## HfN6Nb3Ru2 (space group #156)
HSE06 results
density of states within about 0.4 eV of the Fermi level: 0.351 states/eV per atom

## Ga3Ge4InPt4 (space group #215)
r2SCAN results
density of states within about 0.4 eV of the Fermi level: 0.299 states/eV per atom

## Ni3PdPt4Si4 (space group #121)
mBEEF results
density of states within about 0.4 eV of the Fermi level: 0.170 states/eV per atom

## Ir3SnPb2 (space group R32)
HSE12s results
density of states within about 0.4 eV of the Fermi level: 0.333 states/eV per atom
energy of mixing from IrSn and IrPb in the P63/mmc structure: 1.691 meV/atom

## Hf3C (space group Immm)
HSE06 results
density of states within about 0.4 eV of the Fermi level: 0.547 states/eV per atom
highest zone-centre vibration of the computed cell: 618.8 cm⁻¹

## Ca3InO (space group #221)
LDA results
density of states within about 0.4 eV of the Fermi level: 0.563 states/eV per atom

## BiSbSc2Se2 (space group #99)
SCAN results
density of states within about 0.4 eV of the Fermi level: 0.458 states/eV per atom

## NbTa2 (space group #227)
r2SCAN results
density of states within about 0.4 eV of the Fermi level: 1.144 states/eV per atom
highest zone-centre vibration of the computed cell: 267.6 cm⁻¹

## C3CrNbV (space group #5)
PBEsol results
density of states within about 0.4 eV of the Fermi level: 0.630 states/eV per atom
spin polarisation near the Fermi level: 23.65 %
highest zone-centre vibration of the computed cell: 768.0 cm⁻¹
largest spin moment on one atom: 1.319 μB

## AuCu3Sb8 (space group #12)
r2SCAN results
density of states within about 0.4 eV of the Fermi level: 0.431 states/eV per atom
highest zone-centre vibration of the computed cell: 190.7 cm⁻¹
energy of mixing from CuSb2 and AuSb2 in the Pnnm structure: -1.252 meV/atom

## MoN6Ti5 (space group #189), same cell size and shape as W5MoN6
PBEsol results
density of states within about 0.4 eV of the Fermi level: 0.540 states/eV per atom
spin polarisation near the Fermi level: -3.29 %
largest spin moment on one atom: 0.506 μB

## PtPdCoNi (space group Imma)
LDA (VWN) results
density of states within about 0.4 eV of the Fermi level: 1.473 states/eV per atom
spin polarisation near the Fermi level: -60.09 %
largest spin moment on one atom: 1.952 μB

## B4TiZr (space group #191), (1,1) superlattice
WC results
density of states within about 0.4 eV of the Fermi level: 0.129 states/eV per atom

## Al3Fe6Si2V (space group #65), uniaxial strain ε = -0.8% along [001]
AM05 results
density of states within about 0.4 eV of the Fermi level: 0.753 states/eV per atom

## Pd3Sc2Ti (space group #10)
LDA results
density of states within about 0.4 eV of the Fermi level: 0.992 states/eV per atom

## O4W2Zn (space group #227), biaxial ε_∥ = -0.75%, (111) plane
rev-vdW-DF2 results
density of states within about 0.4 eV of the Fermi level: 0.400 states/eV per atom

## zinc blende BiIn
PBEsol results
density of states within about 0.4 eV of the Fermi level: 0.130 states/eV per atom
highest zone-centre vibration of the computed cell: 141.0 cm⁻¹

## Nb2TiSnS8 (space group P-1)
HISS results
density of states within about 0.4 eV of the Fermi level: 0.309 states/eV per atom

## Al4Nb3TaV4 (space group #25)
r2SCAN results
density of states within about 0.4 eV of the Fermi level: 0.807 states/eV per atom

## Ti5HfCN5 (space group P3m1)
LDA results
density of states within about 0.4 eV of the Fermi level: 0.372 states/eV per atom

## Cu2Ga3InO6 (space group #12)
r2SCAN results
density of states within about 0.4 eV of the Fermi level: 0.085 states/eV per atom
highest zone-centre vibration of the computed cell: 655.2 cm⁻¹

## AsLa2PZn2 (space group #12)
vdW-DF3-opt2 results
density of states within about 0.4 eV of the Fermi level: 0.372 states/eV per atom

## S2Ta3 (space group #139)
rVV10 results
density of states within about 0.4 eV of the Fermi level: 0.561 states/eV per atom

## As2Ir2Rb (space group #139)
HSE06 results
density of states within about 0.4 eV of the Fermi level: 0.229 states/eV per atom